Calculated properties

Task: estimate the DFT (PBE) result for rhombohedral NbTaNa₂O₆ (R3, #146) (remark: doubtful).
Answer: hole eff. mass (directional harmonic avg.) 3.384 m_e